Simulation summary

Crystal, Space group, Theory, Volume [Å^3/atom]
TaWN₂, P6̄m2, PET-OMat-S (machine-learned potential), 10.7
TaW, Cmmm, DFT (PBE), 17.0